DFT results

crystal & symmetry & case & method & total magnetic moment per atom [μB/atom] \\
\hline
MoMn2Al intermetallic & P4/mmm & (110) surface plane, 8.3 Å thick layer & vdW-DF-C09 & 0.51 \\
EuRu2Si2 & I4/mmm & - & HSE06 & 1.40 \\